First-principles data

Task: estimate the SevenNet-0 (machine-learned potential) result for lanthanum tin lead oxide (La$_{4}$Sn$_{3}$PbO$_{4}$) in I4mm.
Answer: shear modulus (Hill average) 15.22 GPa, Young's modulus (Hill average) 41.63 GPa, highest zone-centre vibration of the computed cell 421.5 cm⁻¹, energy of mixing from LaSnO and LaPbO in the P4/nmm structure 8.104 meV/atom, Poisson's ratio (Hill average) 0.368 and longitudinal speed of sound in a polycrystal 3.265 km/s

Task: estimate the PET-OMAD-S (machine-learned potential) result for intermetallic HfZrZn$_{4}$ in Immm.
Answer: shear modulus (Hill average) 57.71 GPa, Young's modulus (Hill average) 146.6 GPa, Poisson's ratio (Hill average) 0.270, longitudinal speed of sound in a polycrystal 4.508 km/s, transverse speed of sound in a polycrystal 2.529 km/s and elastic Debye temperature 330.5 K

Task: estimate the PET-OMat-S (machine-learned potential) result for Sc2PdGa3 in P63/mmc.
Answer: shear modulus (Hill average) 51.45 GPa, Young's modulus (Hill average) 130.9 GPa, elastic constant C11 157.5 GPa, elastic constant C12 59.88 GPa, elastic constant C13 63.07 GPa and elastic constant C33 177.7 GPa

Task: estimate the SevenNet-l3i5 (machine-learned potential) result for intermetallic RuSn$_{2}$ in I4/mcm.
Answer: shear modulus (Hill average) 24.16 GPa, Young's modulus (Hill average) 67.22 GPa, elastic constant C11 137.3 GPa, elastic constant C12 86.87 GPa, elastic constant C13 82.25 GPa and elastic constant C33 147.6 GPa

Task: estimate the PET-MAD-S 1.6 (machine-learned potential) result for cesium rubidium technetium fluoride (CsRbTc$_{2}$F$_{12}$) in R$\bar{3}$m.
Answer: shear modulus (Hill average) 7.37 GPa, Young's modulus (Hill average) 19.60 GPa, elastic constant C11 37.89 GPa, elastic constant C12 15.16 GPa, elastic constant C13 6.12 GPa and elastic constant C33 41.75 GPa

Task: estimate the PET-MAD-S 1.6 (machine-learned potential) result for Hf$_{2}$CSe MAX phase.
Answer: shear modulus (Hill average) 120.6 GPa, Young's modulus (Hill average) 287.0 GPa, elastic constant C11 294.1 GPa, elastic constant C12 69.44 GPa, elastic constant C13 84.69 GPa and elastic constant C33 324.0 GPa

Q: What does PET-OMat-S+D3(BJ) (machine-learned potential) give for Ti3Fe5RuSi3 in Imm2?
A: The shear modulus (Hill average) is 153.8 GPa, the Young's modulus (Hill average) is 382.4 GPa, the Poisson's ratio (Hill average) is 0.244, the longitudinal speed of sound in a polycrystal is 7.865 km/s, the transverse speed of sound in a polycrystal is 4.579 km/s and the elastic Debye temperature is 670.5 K.

Q: What does PET-OMat-S (machine-learned potential) give for Pt4NiPd3Au4Ga4 in I4mm?
A: The shear modulus (Hill average) is 39.35 GPa, the Young's modulus (Hill average) is 109.0 GPa, the highest zone-centre vibration of the computed cell is 241.1 cm⁻¹, the energy of mixing from PtPdAuGa and PtNiAuGa in the P4mm structure is 9.263 meV/atom, the Poisson's ratio (Hill average) is 0.386 and the longitudinal speed of sound in a polycrystal is 3.767 km/s.

Q: What does PET-OMAD-S (machine-learned potential) give for W$_{2}$SO$_{5}$ in P4mm?
A: The shear modulus (Hill average) is 39.37 GPa, the Young's modulus (Hill average) is 93.40 GPa, the highest zone-centre vibration of the computed cell is 1032 cm⁻¹ and the Poisson's ratio (Hill average) is 0.186.

Task: estimate the MACE-MPA-0 (machine-learned potential) result for SrAs$_{2}$Se$_{3}$S in P1.
Answer: shear modulus (Hill average) 8.31 GPa, Young's modulus (Hill average) 21.62 GPa, highest zone-centre vibration of the computed cell 335.0 cm⁻¹, energy of mixing from SrAs2S4 and SrAs2Se4 in the P1 structure -5.805 meV/atom, Poisson's ratio (Hill average) 0.300 and longitudinal speed of sound in a polycrystal 2.687 km/s

Q: What does MACE-MPA-0 (machine-learned potential) give for MnGa12 in Im-3?
A: The shear modulus (Hill average) is 18.64 GPa, the Young's modulus (Hill average) is 49.82 GPa, the elastic constant C11 is 74.54 GPa, the elastic constant C12 is 38.79 GPa, the elastic constant C44 is 19.17 GPa and the Poisson's ratio (Hill average) is 0.336.

Q: What does PET-OMat-S (machine-learned potential) give for copper silver titanium telluride (Cu$_{3}$AgTiTe$_{4}$) in I222?
A: The shear modulus (Hill average) is 21.46 GPa, the Young's modulus (Hill average) is 55.71 GPa, the highest zone-centre vibration of the computed cell is 250.3 cm⁻¹, the energy of mixing from Cu4TiTe4 and Ag4TiTe4 in the I-42m structure is 9.044 meV/atom, the Poisson's ratio (Hill average) is 0.298 and the longitudinal speed of sound in a polycrystal is 3.457 km/s.

Q: What does r2SCAN meta-GGA give for Zr4Au4Al3Ga in P-43m?
A: The shear modulus (Hill average) is 58.71 GPa, the Young's modulus (Hill average) is 152.7 GPa, the energy of mixing from ZrAuGa and ZrAuAl in the F-43m structure is -0.288 meV/atom, the Poisson's ratio (Hill average) is 0.301, the longitudinal speed of sound in a polycrystal is 4.862 km/s and the transverse speed of sound in a polycrystal is 2.595 km/s.

Q: What does MACE-MPA-0 (machine-learned potential) give for Mg2RuIn in P63/mmc?
A: The shear modulus (Hill average) is 26.29 GPa, the Young's modulus (Hill average) is 70.27 GPa, the elastic constant C11 is 130.7 GPa, the elastic constant C12 is 98.48 GPa, the elastic constant C13 is 21.34 GPa and the elastic constant C33 is 119.8 GPa.

Q: What does PET-OMAD-S (machine-learned potential) give for copper zinc arsenide (CuZnAs) in F$\bar{4}$3m?
A: The shear modulus (Hill average) is 13.85 GPa, the Young's modulus (Hill average) is 39.63 GPa, the elastic constant C11 is 104.6 GPa, the elastic constant C12 is 90.33 GPa, the elastic constant C44 is 21.58 GPa and the Poisson's ratio (Hill average) is 0.430.

Q: What does EAM (force field) give for intermetallic CoNiCu$_{3}$ in R3m?
A: The shear modulus (Hill average) is 63.26 GPa, the Young's modulus (Hill average) is 164.1 GPa, the elastic constant C11 is 246.5 GPa, the elastic constant C12 is 93.74 GPa, the elastic constant C13 is 69.11 GPa and the elastic constant C33 is 254.4 GPa.

Q: What does PET-OMAD-S (machine-learned potential) give for intermetallic BaPt$_{2}$Cu$_{2}$Au in Cccm?
A: The shear modulus (Hill average) is 42.12 GPa, the Young's modulus (Hill average) is 112.5 GPa, the highest zone-centre vibration of the computed cell is 218.6 cm⁻¹, the energy of mixing from BaPt2Au3 and BaPt2Cu3 in the P6/mmm structure is -8.597 meV/atom, the Poisson's ratio (Hill average) is 0.336 and the longitudinal speed of sound in a polycrystal is 3.645 km/s.

Task: estimate the MACE-MPA-0 (machine-learned potential) result for LaYCu4Si4 in Cmmm.
Answer: shear modulus (Hill average) 65.72 GPa, Young's modulus (Hill average) 163.6 GPa, highest zone-centre vibration of the computed cell 404.7 cm⁻¹, energy of mixing from YCu2Si2 and LaCu2Si2 in the I4/mmm structure 10.58 meV/atom, Poisson's ratio (Hill average) 0.245 and longitudinal speed of sound in a polycrystal 5.723 km/s

Task: estimate the EAM (force field) result for intermetallic AgAl$_{6}$ in R$\bar{3}$m.
Answer: shear modulus (Hill average) 27.37 GPa, Young's modulus (Hill average) 74.18 GPa, elastic constant C11 125.1 GPa, elastic constant C12 68.10 GPa, elastic constant C13 64.06 GPa and elastic constant C33 125.4 GPa

Q: What does PET-MAD-S 1.6 (machine-learned potential) give for potassium lithium silver selenide (K$_{4}$Li$_{3}$AgSe$_{4}$) in I$\bar{4}$2m?
A: The shear modulus (Hill average) is 15.31 GPa, the Young's modulus (Hill average) is 38.37 GPa, the highest zone-centre vibration of the computed cell is 339.8 cm⁻¹, the energy of mixing from KAgSe and KLiSe in the P4/nmm structure is 3.318 meV/atom, the Poisson's ratio (Hill average) is 0.253 and the longitudinal speed of sound in a polycrystal is 3.731 km/s.

Task: estimate the PET-OMAD-S (machine-learned potential) result for AgScSe4Ti in Imma.
Answer: shear modulus (Hill average) 20.21 GPa, Young's modulus (Hill average) 55.06 GPa, highest zone-centre vibration of the computed cell 288.5 cm⁻¹, Poisson's ratio (Hill average) 0.362, longitudinal speed of sound in a polycrystal 4.187 km/s and transverse speed of sound in a polycrystal 1.947 km/s

Task: estimate the MACE-MPA-0 (machine-learned potential) result for Mn3V9Si4 in Pm-3m.
Answer: shear modulus (Hill average) 31.92 GPa, Young's modulus (Hill average) 90.53 GPa, highest zone-centre vibration of the computed cell 348.1 cm⁻¹, Poisson's ratio (Hill average) 0.418, longitudinal speed of sound in a polycrystal 6.047 km/s and transverse speed of sound in a polycrystal 2.271 km/s

Q: What does DFT (PBEsol) give for cesium copper selenide (CsCuSe) in Cmcm?
A: The shear modulus (Hill average) is 6.26 GPa, the Young's modulus (Hill average) is 16.62 GPa, the Poisson's ratio (Hill average) is 0.328, the longitudinal speed of sound in a polycrystal is 2.379 km/s and the transverse speed of sound in a polycrystal is 1.203 km/s.

Task: estimate the PET-OMat-S+D3(BJ) (machine-learned potential) result for WMo2Se4Te2 in Cm.
Answer: shear modulus (Hill average) 34.63 GPa, Young's modulus (Hill average) 85.79 GPa and Poisson's ratio (Hill average) 0.239